Computed values

According to DFT (PBE), Ba3TaTi2O9 [#123] (+1% axial strain in the [110] direction) (remark: doubtful) has a net moment of 0.0 μB per atom. According to WC, an ultrathin sheet of MoZrTaS6 (cell parameters taken from MoZrTaSe6) has a net moment of 0.2 μB per atom. According to HSE06 hybrid DFT, LiFeNb2O6 [#25] (P = 8 GPa) has a net moment of 0.3 μB per atom. According to DFT (PBE), Na4RuIrO6 [#5] (+0.5% axial strain in the [100] direction) has a net moment of 0.2 μB per atom. According to PBE+U, Fe2SnBi3O8 [#40] has a net moment of 0.1 μB per atom. According to DFT (PBE), MgMnF4 [#65] (+3% axial strain in the [010] direction) has a net moment of 0.8 μB per atom. At the DFT (PBE) level, VMoS2Se2 [#187] shows a net moment of 0.1 μB per atom. According to DFT (PBE), Sr5Mn14B6C4 [Fmmm] has a net moment of 0.9 μB per atom. According to DFT (PBEsol), FeIr2Ni [#187] has a net moment of 0.4 μB per atom. According to DFT (PBEsol), Fe2RhCo [#123] has a net moment of 2.1 μB per atom. According to r2SCAN meta-GGA, Ba4AlFeNb2O12 [#38] has a net moment of 0.2 μB per atom. According to HSE06 hybrid DFT, KBiRu2O6 [#44] (-4.5% axial strain in the [001] direction) has a net moment of 0.4 μB per atom. According to r2SCAN meta-GGA, Li2FeO3 [#36] (-1% equibiaxial strain in (100)) has a net moment of 0.0 μB per atom. At the PBEsol+U level, ZnNi3O4 [#166] (+1% equibiaxial strain in (0001)) shows a net moment of 0.0 μB per atom. At the DFT-LDA level, FeZnAsCl [#8] (+2.4% equibiaxial strain in (001)) shows a net moment of 0.0 μB per atom. At the DFT (PBEsol) level, Fe2Pt3Ni3 [#25] shows a net moment of 1.2 μB per atom. According to TPSS, TiAu [#221] (cell parameters taken from TiPt) (remark: doubtful) has a net moment of 0.4 μB per atom. According to PBE+U, Cu4CrF7 [R3m] has a net moment of 0.0 μB per atom. At the r2SCAN meta-GGA level, Mn2Fe3Co3 [#25] (+3.6% axial strain in the [100] direction) shows a net moment of 2.4 μB per atom. At the DFT (PBEsol) level, MnFe2Co2 [Fmmm] (-2% biaxial strain in the (001) plane) shows a net moment of 1.7 μB per atom. At the DFT (PBE) level, Mn4Bi3As [P-6m2] (on the lattice of Mn4Sb3As) shows a net moment of 1.6 μB per atom. According to r2SCAN meta-GGA, TmAu2In [Fm-3m] (on the lattice of TmCu2In) has a net moment of 0.4 μB per atom. According to DFT (PBE), TiRuO4 [#14] (P = 2.5 GPa) has a net moment of 0.1 μB per atom. At the DFT (PBE) level, WVSe4 [Cmmm] shows a net moment of 0.1 μB per atom.